Simulation summary

## InGaZnO4 (space group P2/m), Se on O's site, Ga and Zn ordered in rows, charge +3, spin 1/2, on the O site with 1 Ga and 3 In at a mean 2.15 Å, about C1 symmetry, nucleus: Zn with 4 O at 1.94 to 2.15 Å, 2.92 Å from the atom with the most spin
DD-PBE0 on HSE06 geometries results
remark: this charge is never the stable one; the isotropic part lacks core polarization
isotropic hyperfine coupling constant of ⁶⁷Zn: -5.59 MHz
b(⁶⁷Zn) (hyperfine convention A∥ = a + 2b): 0.34 MHz

## ZnO (zinc monoxide), Pt-on-Zn substitution, charge +2, spin 1, about C3v symmetry, nucleus: Zn with 4 O at 1.92 to 2.07 Å, 3.04 Å from the atom with the most spin, mean of 3 alike
HSE06 results
remark: the ground state is unsure; the isotropic part lacks core polarization
isotropic hyperfine coupling constant of ⁶⁷Zn: -2.44 MHz
b(⁶⁷Zn) (hyperfine convention A∥ = a + 2b): 0.07 MHz

## Si (elemental silicon), substitutional Zn atom complexed with a substitutional N atom, charge 0, spin 1/2, about Cs symmetry, nucleus: Zn with 3 Si at 2.39 to 2.48 Å and 1 N at 2.40 Å, part of the defect, 2.48 Å from the atom with the most spin
PBEsol on HSE06 geometries results
remark: the isotropic part lacks core polarization
isotropic hyperfine coupling constant of ⁶⁷Zn: -6.01 MHz
b(⁶⁷Zn) (hyperfine convention A∥ = a + 2b): 6.35 MHz